Simulation summary

Compound & Symmetry & Functional & Remark & Enthalpy of formation [eV/atom] \\
\hline
TiIr & P4/mmm & HSE06 & - & -1.01 \\
V$_{4}$AlC$_{2}$P & P-6m2 & r2SCAN+D3(BJ)-ATM & - & -0.72 \\
TaPt & P4/mmm & GGA-PBEsol & - & -0.67 \\
LaIrSi$_{3}$ & I4mm & OFR2 & - & -0.88 \\
SrPd$_{5}$ & P6/mmm & vdW-DF2 & - & -0.48 \\
In$_{3}$PAs$_{2}$ & Pmm2 & N12 & - & -0.16 \\
CdGaAsSe & R3m & r²SCAN & - & -0.57 \\
Ba$_{2}$GeTe$_{2}$F$_{2}$ & P-4m2 & PBEsol+SOC & - & -2.14 \\
Pd$_{2}$NiIn$_{4}$ & R-3m & r²SCAN & - & -0.30 \\
Ga$_{7}$NAs$_{6}$ & R3m & r2SCAN+SOC & doubtful: it includes the strain energy of another functional's geometry & -0.33 \\
Sc$_{6}$Cu$_{4}$AlIn & I4/mmm & PET-OMAD-S (machine-learned potential) & - & -0.34 \\
Li$_{2}$TlAsO$_{4}$ & I-42m & r²SCAN & - & -1.68 \\
La$_{6}$Cu$_{2}$SiGeSe$_{14}$ & P3 & GGA-PBEsol & - & -1.44 \\
Zr$_{2}$NiSi$_{2}$ & P4/mbm & HSE06 & doubtful: it includes the strain energy of another functional's geometry & -0.88 \\
ordered In$_{0.2}$Ga$_{0.8}$P & Imm2 & r²SCAN & - & -0.48 \\
ZrAlSe & P4/nmm & optB88-vdW & - & -0.92 \\
Sr$_{2}$Ag & Pnnm & MS-PBEl & - & -0.16 \\
Ba$_{2}$PbSrO$_{4}$ & P4/mmm & GGA-PBEsol & - & -2.25 \\
Ba2AlNbO6 & Fm-3m & MACE-MPA-0 (machine-learned potential) & - & -3.03 \\
scheelite-type LuVO$_{4}$ & I4$_{1}$/a & optB88-vdW & doubtful: it includes the strain energy of another functional's geometry & -3.25 \\
V$_{2}$Pd$_{5}$Rh & I4/mmm & SevenNet-l3i5 (machine-learned potential) & - & -0.23 \\
InAl$_{4}$BiSb$_{4}$ & Cm & r2SCAN+rVV10 & doubtful: it includes the strain energy of another functional's geometry & -0.16 \\
K$_{2}$Li$_{2}$ThS$_{4}$ & C2/m & HSE06 & doubtful: it includes the strain energy of another functional's geometry & -1.73 \\
AgCd$_{2}$GaO$_{4}$ & I-42m & optB86b-vdW & doubtful: it includes the strain energy of another functional's geometry & -1.21 \\
TaV$_{3}$CN$_{3}$ & P4mm & LDA & doubtful: it includes the strain energy of another functional's geometry & -1.14 \\
Pd6Au2Mg3Cd & I4mm & HSE06 & - & -0.63 \\
Nb$_{10}$SnPb & C2/m & r2SCAN+rVV10+SOC & - & -0.07 \\
Ni4MnGe3 & Im-3m & PET-OMat-S (machine-learned potential) & not the ground state & -0.15 \\
Hg$_{2}$Pb$_{2}$TeSe$_{3}$ & Fmm2 & SCAN & doubtful: it includes the strain energy of another functional's geometry & -0.21 \\
ScHfNO2 & I212121 & GGA-PBEsol & - & -2.85 \\
PbRhF6 & R-3 & N12 & doubtful: it includes the strain energy of another functional's geometry & -1.92 \\
Ni$_{2}$CuSn & P6$_{3}$/mmc & r²SCAN & - & 0.04 \\